Computed values

With DFT (PBEsol), we obtain for carbon-site sulfur (S_C) in Ta₂CN [P-6m2, no. 187] (substitution level 1/8) a density of states N(E) averaged over approximately E_F ± 0.4 eV of 0.437 states/eV per atom.
Calculations on Ti substituting for V (10-fold site) in VNi [Pnma] (1 in 16) with r2SCAN+SOC yield a density of states N(E) averaged over approximately E_F ± 0.4 eV of 0.944 states/eV per atom.
Calculations on a (010)-oriented surface of scandium nickel silicide Sc₂Ni₂Si [C2/c, no. 15] (7.5 Å thick film) with DFT (PBEsol) yield an E_surf of 1.9 J/m2.
With DFT (r2SCAN), we obtain for a (001)-oriented surface of potassium magnesium hydride K₂MgH₄ [I4/mmm, no. 139] (13.4 Å thick film) an electron affinity χ of 0.4 eV.
With DFT (PBEsol), we obtain for Mg2ZnSnSe4 [I-42m] a max. Γ phonon freq. (computed cell) of 266.9 1/cm.
With DFT (r2SCAN), we obtain for a film with its surfaces parallel to the (10-10) planes of V-Ni compound VNi₃ (roughly 8 Å in thickness, outermost Ni sites occupied by Pd) a density of states N(E) averaged over approximately E_F ± 0.2 eV of 0.736 states/eV per atom.
With DFT (LDA), we obtain for a (010)-oriented surface of molybdenum cobalt nickel silicide Mo₃CoNi₂Si₃ [Imm2, no. 44] (8.1 Å thick film) a density of states N(E) averaged over approximately E_F ± 0.2 eV of 0.648 states/eV per atom.
With PBEsol+SOC, we obtain for manganese-site zinc (Zn_Mn) in AlB2-type manganese diboride [P6/mmm, no. 191] (substitution level 1/8) a density of states N(E) averaged over approximately E_F ± 0.4 eV of 0.299 states/eV per atom, a total magnetic moment per cell of 3.827 μ_B, a largest on-site spin moment of 2.681 μ_B and a highest atom-resolved orbital moment m_L in absolute value of 0.009 μ_B.